Computed values

compound & space group & system & method & volume [Å³/atom] \\
\hline
titanium monosilicide & F-43m & pressure: 12 GPa & DFT (PBEsol) & 20.2 \\
ordered W$_{0.5}$Mo$_{0.5}$Te$_2$ & Cm & pressure: 3 GPa & PBE+D3(BJ) & 23.1 \\
NiCoSi$_2$ & Pmn2$_1$ & -0.5% (100) biaxial strain & GFN1-xTB (tight binding) & 12.8 \\
SnPdCu$_2$ & P2$_1$/m & +1% (001) biaxial strain & DFT (PBEsol) & 14.6 \\
Nb$_5$TaN$_6$ & Pmm2 & - & DFT (PBEsol) & 10.6 \\
ordered Ta$_{0.5}$Nb$_{0.5}$Ru & P4/mmm & +1.5% (001) biaxial strain & PET-OMAD-S (machine-learned potential) & 15.7 \\
ZnNiTi$_2$ & P4/mmm & - & DFT (PBEsol) & 14.0 \\
Bi$_4$O$_4$SeTe & C2/m & - & DFT (PBE) & 20.0 \\